{"compound": "Rb2PtC2", "space_group": "P-3m1", "method": "r2SCAN+rVV10", "bulk modulus [GPa]": 43}
{"compound": "TaRu5Si4", "space_group": "#123", "method": "DFT (r2SCAN)", "bulk modulus [GPa]": 277}
{"compound": "perovskite CaRhO3", "method": "DFT (r2SCAN)", "bulk modulus [GPa]": 185}
{"compound": "Li3Ga2", "space_group": "#166", "method": "DFT (r2SCAN)", "bulk modulus [GPa]": 42}
{"compound": "YAl", "space_group": "#221", "method": "DFT (r2SCAN)", "bulk modulus [GPa]": 66}
{"compound": "SrPt5Si12", "space_group": "C2/m", "method": "DFT (r2SCAN)", "bulk modulus [GPa]": 144}
{"compound": "NdHf4N6", "space_group": "#63", "method": "DFT (r2SCAN)", "bulk modulus [GPa]": 225}
{"compound": "Si2BAs", "space_group": "#122", "method": "DFT (r2SCAN)", "bulk modulus [GPa]": 113}
{"compound": "Zr4O", "space_group": "Pm-3m", "method": "DFT (r2SCAN)", "bulk modulus [GPa]": 131}
{"compound": "Ti2GaGe3", "space_group": "Amm2", "method": "DFT (r2SCAN)", "bulk modulus [GPa]": 119}
{"compound": "Ca3Al2TiSi3O13F2", "space_group": "#2", "method": "DFT (r2SCAN)", "bulk modulus [GPa]": 139}
{"compound": "CsTbZnSe3", "space_group": "#63", "method": "r2SCAN+rVV10", "bulk modulus [GPa]": 29}
{"compound": "La3YO6", "space_group": "R-3", "method": "DFT (r2SCAN)", "bulk modulus [GPa]": 125}
{"compound": "YFeB4", "space_group": "#55", "method": "DFT (r2SCAN)", "bulk modulus [GPa]": 195}
{"compound": "BiSbTe3", "space_group": "#160", "method": "r2SCAN+rVV10", "bulk modulus [GPa]": 30}
{"compound": "GdPdIn", "space_group": "#62", "method": "DFT (r2SCAN)", "bulk modulus [GPa]": 92}